[PBEsol ΔSCF on r²SCAN+rVV10 geometries] clean (10-10) surface of β-Si3N4, Cl atom (bonded to Si of the surface; one of 2 alike) of reacted HfCl4 (split into Cl2Hf (on N and Si) and 2 × Cl (on Si)), 0.76 nm⁻² coverage (remark: its lab check passed, but had no case like this; other products may be lower): binding energy Eb of the chlorine 2p3/2 level with respect to the vacuum level of the surface without adsorbates (calibrated to one measured line) = 205.38 eV
[DFT (PBEsol)] hexagonal palladium silicide (remark: not checked against measurements): ballistic conductance per unit area across the (0001) plane = 0.480 ×10¹⁵ S/m², ballistic conductance per unit area across the (10-10) plane = 0.349 ×10¹⁵ S/m², ballistic conductance per unit area across the (11-20) plane = 0.358 ×10¹⁵ S/m², ballistic conductance per unit area across the (10-11) plane = 0.442 ×10¹⁵ S/m², orientation-averaged ballistic conductance per unit area = 0.396 ×10¹⁵ S/m²
[DFT (PBEsol)] Hf-alloyed RP Sr3Ti2O7 (1 Ti → Hf per 2 f.u.), stress-free, space group C2, the ideal Ruddlesden-Popper cell's axes a ≤ b, single domain at 0 K and fixed strain (remark: the same calculation in r2SCAN+rVV10 missed its lab check; a very soft mode makes the permittivity uncertain along one axis; the cell is polar, so this may be a frozen ferroelectric's response; its symmetry isn't settled): mean static dielectric constant ε0 = 229, total (electronic + ionic) dielectric constant along a = 317, static dielectric tensor component εbb = 341, c-axis static κ = 27.7
[r²SCAN + SOC] orthorhombic Au2Sr (space group Imma), r²SCAN geometry, a < b < c setting: ρλ along the a axis at constant λ = 16.3 ×10⁻¹⁶ Ω m², resistivity–mean free path product for transport along b, constant-λ approximation = 28.2 ×10⁻¹⁶ Ω m², product of bulk resistivity and electron mean free path for current along c, with constant mean free path = 18.1 ×10⁻¹⁶ Ω m², ρλ product (constant mean free path, from the direction-averaged conductivity) = 19.7 ×10⁻¹⁶ Ω m²
[r²SCAN+rVV10//rev-vdW-DF2] SiIN(CH3)2* → SiN(CH3)2* + I* on Si-terminated HfSi(210) (b < c < a) (remark: the same calculation in rev-vdW-DF2 missed its lab check; no saddle was found on the path): activation energy along the proposed path, from the adsorbed reactant = 0.15 eV
[ωB97M-V/SMD//B3LYP-D4 with 12 explicit outer waters] HF dissolved in water, singlet: average summed intrinsic atomic orbital charge of the outer-sphere waters = 0.17 e
[LAK on r²SCAN geometries] R3m InGaZnO4 with Sn substituted for 6.25% of the In atoms (7.7×10²⁰ cm⁻³), crystal with separate Ga and Zn layers, neutral dopants in a periodic supercell, undoped r2SCAN lattice parameters, without SOC (remark: not checked against measurements): height of the Fermi level above the conduction band bottom in the undoped crystal with the same free-electron density and a uniform neutralising background = 0.973 eV
[HSE06-D3(BJ)//r²SCAN+rVV10] CaF2(111), reaction Ca* + F* + Hhfac(g) → Ca(hfac)* + HF(g) at a top Ca atom (originally bonded to 7 F), A = 1.52 nm² per surface cell (remark: not checked against measurements): ligand uptake energy (negative = exothermic) = 0.09 eV
[transition-state theory on optB88-vdW//r²SCAN+rVV10] methylated amorphous SiO2 (a model of SiOCH), with 2.8 Si-CH3 and 1.4 OH per nm², reaction O-H* + MoO2Br2 → O-MoOBr2(OH)*, 1.45 nm² cell, gas at 10 Pa (remark: r2SCAN+rVV10 missed its lab check on sticking probabilities; one patch of a glass that a learned potential made; the slab may have a lower form; with estimated vibrations): lg(k/s⁻¹) for the reaction starting from the adsorbed state, 250 °C = 2.6
[DFT (PBEsol)] Pt_4 cluster adsorbed on a freestanding MoS2 monolayer with a top-side S vacancy concentration of 1/16, most stable cluster geometry obtained, surface reaction not included (remark: the same calculation in r2SCAN+rVV10 missed its lab check; each separated part has a vacancy of its own): Eb = [n E_adatom/slab − E_cluster/slab − (n − 1) E_slab]/n = -1.03 eV, dissociation energy for loss of one atom as an isolated adatom = -1.03 eV, binding energy relative to separate adsorbed clusters of 2 and 2 atoms (positive if bound) = 0.55 eV
[r²SCAN+rVV10] wurtzite AlN alloyed with Lu at 16.7% of the cation sites, (0001) film, in-plane biaxial strain 0%, a single quasi-random Al40Lu8N48 configuration: cell volume per cation = 22.48 Å^3, c/a ratio = 1.574, internal parameter u averaged over the cell = 0.3865, average biaxial film stress σf (compressive negative) = 0.0 GPa
[scalar-relativistic MP2] isolated Mo⁰–Pd⁰ atom pair, lowest potential curve found, separated-atom asymptote set to zero (remark: not checked against measurements): interatomic potential energy U(r) at r = 1.6 Å = 8.679 eV
[PBE0-D3(BJ)//ωB97X-D3(BJ)] I atom elimination from TaI5 upon gas-phase electron capture to leave the TaI4⁻ anion (remark: not checked against measurements): thermochemical threshold at 0 K = -0.39 eV
[r²SCAN ΔSCF on r²SCAN+rVV10 geometries] bare bixbyite In2O3(111), surface In atom (bonded to 5 O, and to Cl of the adsorbate; 1.2 Å below the adsorbate-free surface's top heavy atom) beside the adsorbed product of the step MoO2Cl2 → MoO2Cl* + Cl*, coverage 0.56 per nm² (remark: its lab check passed, but had no case like this; the product may have lower forms): binding energy offset of the indium 3d5/2 photoemission peak from the substrate's own peak = 0.35 eV, ΔBE_initial(In 3d5/2) vs. substrate peak = 0.28 eV, core-hole screening contribution to the In 3d5/2 BE shift relative to the substrate signal = 0.07 eV
[RPBE//r²SCAN+rVV10] HfF4(100), reaction Hf* + 4 F* + 2 Hacac(g) → Hf vacancy + HfF2(acac)2(g) + 2 HF(g) at a top Hf atom (originally bonded to 6 F), A = 1.52 nm² per surface cell (remark: r2SCAN+rVV10 missed its lab check on which materials etch): overall reaction energy per removed atom = 0.99 eV
[HSE06 hybrid DFT] a Si dangling bond (backed by two Si and one O) near the interface of Al2O3 on Si(001), 0.6 Å into the Si from interface 1, the upper (001) face of Si against Al2O3 (remark: one site in one model; this method failed its lab check): defect level (+1/0) above EV of silicon = 0.58 eV, defect level (0/-1) above EV of silicon = 0.94 eV
[PBEsol ΔSCF on r²SCAN+rVV10 geometries] p(2×1)-O/Mo(110) (0.5 ML, threefold hollow), Cl atom (in Cl3Si; bonded to Si; one of 3 alike) of reacted SiCl4 (split into Cl3Si (on O) and Cl (on Mo)), 0.89 nm⁻² coverage (remark: its lab check passed, but had no case like this; other products may be lower): Cl 2p3/2 XPS peak position on a Fermi-referenced binding-energy scale calibrated with one measured line = 200.21 eV
[r²SCAN + SOC + Boltzmann transport with a constant mean free path] SrZn2Ge2 (space group I4/mmm), r2SCAN structure (remark: the same calculation in r2SCAN missed its lab check): ordinary Hall effect (OHE) coefficient in a weak a-axis magnetic field at 295 K (negative for electrons) = 5.28 ×10⁻¹⁰ m³/C, ordinary Hall resistivity per unit field ρH/B at 295 K for weak B along c (negative for electron-like conduction) = 1.55 ×10⁻¹⁰ m³/C, direction-averaged initial slope dρ_H/dB of the ordinary Hall resistivity at 295 K (negative if electron-like) = 4.04 ×10⁻¹⁰ m³/C
[harmonic transition-state theory on optB88-vdW//rev-vdW-DF2] reaction Ru(tmm)* → Ru(CH2C(CH)CH2)* + H* on Al-terminated RuAl(100) precovered with 1.9 tmm per nm², 1.07 nm² cell, tmm: trimethylenemethane (remark: the same calculation in rev-vdW-DF2 missed its lab check on clean surfaces' barriers; the barrier may be too low, as DFT didn't follow the whole path; may be too fast, as any rise to the separated fragments isn't counted): log10 of the forward rate constant in s⁻¹ at 200 °C = -4.8, log10 of the forward rate constant in s⁻¹ at 300 °C = -1.7, log10 of the forward rate constant in s⁻¹ at 400 °C = 0.4
[ωB97X-D3(BJ)] gaseous MoO2Cl(NEt2), name: chloro(diethylamido)dioxomolybdenum: stockholder (Hirshfeld) charge on Mo = 0.87 e, Hirshfeld (stockholder) charge of each O atom = -0.36 e, stockholder (Hirshfeld) charge on Cl = -0.22 e, net Hirshfeld charge on the diethylamide ligand = 0.07 e
[rev-vdW-DF2] conversion of the SiCl2OC(CH3)(CHC(CH3)(O)) adsorbate to acetylacetonate and SiCl2 adspecies at the Si-terminated (111) face of NiSi2, acac: acetylacetonate: O-Si separation at the saddle point for the dissociating bond = 2.51 Å, imaginary frequency of the transition state (magnitude, rigid slab) = 50 cm^-1, total net Bader charge of the adsorbed species in the TS geometry = -0.71 e, ZPE correction to the forward barrier = -0.03 eV
[LAK on r²SCAN geometries] amorphous In-Ga-Zn oxide (In:Ga:Zn = 1:2:1), O atom (bonded to 1 In, 1 Ga and 1 Zn; 2.58 Å from the defect) at interstitial H (charge -1; as H on metal; nearest metals Ga at 1.5 Å, Ga at 2.7 Å, In at 2.8 Å, Ga at 3.0 Å and Ga at 3.0 Å) (remark: such values missed their lab check; a learned potential made the glass; usually not the lowest form at this charge; includes a lasting rearrangement of the glass): C_Q(¹⁷O) = 5.31 MHz
[r2SCAN meta-GGA] a-Ga2O3, O atom (bonded to 3 Ga; 3.03 Å from the defect) at an O vacancy holding one H (charge +1; as H on metal; the missing O was bonded to 3 Ga; nearest metals Ga at 1.7 Å, Ga at 2.5 Å, Ga at 2.6 Å, Ga at 3.6 Å and Ga at 3.6 Å) (remark: such values missed their lab check; a learned potential made the glass; includes a lasting rearrangement of the glass): C_Q(¹⁷O) = 5.47 MHz, ηQ = 0.29
[rev-vdW-DF2] SiI3CH2CHCH2* → SiI2CH2CHCH2* + I* on Co/Si-terminated CoSi(100) (remark: this method missed its lab check): Ea from the adsorbed reactant = 0.18 eV, ETS relative to the gas-phase reactant = -2.22 eV